First-principles data

crystal; space group; theory; electron band mass [m0]
BCa₂ClN₂; R-3m, no. 166; MS-B86bl; 0.46
BrF₂Na; P6₃/mmc, no. 194; TM; 0.76